Computed values

PBEsol gives BaSn₃ in P6₃/mmc (remark: doubtful) a DOS within ~0.2 eV of EF of 0.447 states/eV per atom.
HSE06 gives the (110) surface of PtHg in P4/mmm (12.6 Å film) (remark: doubtful) a DOS within ~0.2 eV of EF of 0.252 states/eV per atom.